BiAs3S6 [Pmc2_1] was studied in PET-OMAD-S+D3(BJ) (machine-learned potential) (remark: doubtful: the cell and its end members may not have kept one structure), where its mixing energy relative to As2S3 and Bi2S3 in the Pnma structure equals 24.62 meV per atom.